First-principles data

r²SCAN+rVV10 predicts that CaPt2As (P63/mmc, #194) has a formation energy of -0.69 eV per atom.